We ran r²SCAN on the (110) surface of SrBiF5 (C2/c) (8.4 Å film) and found that its specific surface energy is 0.42 J m⁻².
We ran r2SCAN+D3(BJ) on a two-dimensional (2D) nanosheet of LiTlCl<sub>4</sub> (No. 12) (1 layer thick) and found that its VBM depth below vacuum is 8.46 eV.
We ran optB86b-vdW on the neutral In vacancy in Mg<sub>3</sub>La<sub>3</sub>AuIn<sub>2</sub> (No. 157) (periodic cell with 27 atoms) and found that its average DOS within approximately ±0.4 eV of the Fermi level is 0.866 states/eV per atom.
We ran LDA on the neutral Ag vacancy (site 1 of 2) in MgAg<sub>6</sub>Al (No. 123) (32-site supercell, all Δμ = 0 relative to the elemental phases) (remark: doubtful: it includes the strain energy of another functional's geometry) and found that its E<sub>f</sub> is 1.11 eV.
When Ta<sub>2</sub>VC<sub>2</sub> (No. 166) is calculated with PET-OMAD-S (machine-learned potential), the mean atomic volume is 11.7 A^3/atom.
We ran r2SCAN+D3(BJ) on HfTi<sub>2</sub>Te<sub>4</sub>Se<sub>2</sub> (No. 15) and found that its mean atomic volume is 26.7 A^3/atom.
When MgPb<sub>4</sub>Se<sub>5</sub> (100) (No. 12) (6.1 Å thick layer) is calculated with PBEsol, the VBM depth below vacuum is 4.56 eV.
We ran HSE06 on Ru substituting for Ta (site 1 of 3) in HfZr2Ta3N6 (P3m1) (1 in 12) (remark: doubtful: it includes the strain energy of another functional's geometry) and found that its substitution energy E<sub>sub</sub> is 3.77 eV.
When Cd on the Ag site in Au<sub>3</sub>AgSn<sub>3</sub> (No. 148) (1-in-4 replacement) is calculated with r2SCAN+D3(BJ), the average DOS within approximately ±0.4 eV of the Fermi level is 0.340 states/eV per atom.
When Cd<sub>2</sub>HgS<sub>3</sub> (No. 36) is calculated with HSE06, the theoretical energy band gap is 1.58 eV.
We ran LDA on As on the Te site in LaYO<sub>2</sub>Te (No. 107) (1-in-5 replacement) (remark: doubtful) and found that its cell spin magnetic moment is 0.264 Bohr magnetons.
We ran r²SCAN on ordered TiAuAl<sub>0.5</sub>Ga<sub>1.5</sub> (No. 69) and found that its theoretical density is 9.515 g/cc, its average nearest-neighbor distance ⟨d<sub>NN</sub>⟩ is 2.777 angstrom, its length of lattice vector a is 7.692 angstrom, its b-axis lattice constant is 8.012 angstrom, its unit-cell edge length c is 8.222 angstrom and its mean Al–neighbor distance (12 nearest neighbors) is 2.820 angstrom.
When the neutral Ti vacancy in TiTaMo<sub>4</sub> (No. 65) (periodic cell with 36 atoms) is calculated with PBEsol, the average DOS within approximately ±0.4 eV of the Fermi level is 0.738 states/eV per atom.
We ran HSE06 on I on the Se site in Cu<sub>2</sub>CdSnS<sub>2</sub>Se<sub>2</sub> (No. 42) (1-in-8 replacement) and found that its substitution energy E<sub>sub</sub> is 1.28 eV.
Measurements on YCuO2 (phase not stated) find an optical gap of 3.5 eV. We ran r²SCAN on 2H-YCuO2 (P63/mmc) and found that its theoretical energy band gap is 2.96 eV.
We ran HSE12 on the (001) surface of rock-salt YSb (Fm-3m) (9.2 Å film) (remark: doubtful: it includes the strain energy of another functional's geometry) and found that its specific surface energy is 0.60 J m⁻².
We ran r²SCAN on Pd substituting for Ag in Ba4AgZn (P4/mmm) (11.1% Pd) and found that its average DOS within approximately ±0.4 eV of the Fermi level is 0.983 states/eV per atom.
When Zr<sub>2</sub>VTe<sub>4</sub> (No. 12) is calculated with BEEF-vdW, the magnetic moment per atom is 0.31 μ_B/atom.
When Na on the Hf site in 1T-HfTe<sub>2</sub> (1-in-9 replacement) is calculated with HISS, the average DOS within approximately ±0.4 eV of the Fermi level is 0.276 states/eV per atom.
We ran HSE06 on the neutral Ga vacancy (next to 4 As) in InGa<sub>2</sub>N<sub>2</sub>As (No. 156) (periodic cell with 48 atoms) and found that its theoretical HOMO-LUMO gap is 0.000 eV.
We ran HISS on Cl on the F site (3-fold site) in Rb<sub>3</sub>LuF<sub>6</sub> (No. 12) (1-in-18 replacement) and found that its theoretical largest gap near E<sub>F</sub> is 7.755 eV and its theoretical HOMO-LUMO gap is 7.755 eV.
We ran r²SCAN on the (001) surface of SrCoGe2O6 (C2/c) (5.3 Å film) and found that its specific surface energy is 1.09 J m⁻².
When a (11-20) surface slab of Sc<sub>2</sub>SiS (approximately 7 Å thick, {110} in cubic notation, with gallium replacing the outermost scandium) is calculated with PBEsol, the average nearest-neighbor distance ⟨d<sub>NN</sub>⟩ is 2.511 angstrom, the vertical height h between the lowest and highest atoms is 5.903 angstrom and the first-neighbor distance from a substitutional site to the film's host atoms is 2.637 angstrom.
We ran SG4 on ordered Cd<sub>0.2</sub>Hg<sub>0.4</sub>Zn<sub>0.4</sub>Se (100) (No. 44) (4.2 Å thick layer) and found that its VBM depth below vacuum is 5.22 eV.